Simulation summary

Within AK13, Hg substituting for Au in CsAuZnTe2 (space group Cmme) (12.5% Hg) is found to have a net spin moment of the cell of 1 μB and a largest spin moment on one atom of 0.195 μB.
Al substituting for Ti in TiSnS2Se2 (space group P-3m1) (1 in 4) was studied in MS1 (remark: doubtful: it includes the strain energy of another functional's geometry), where its substitution energy equals 2.0 eV.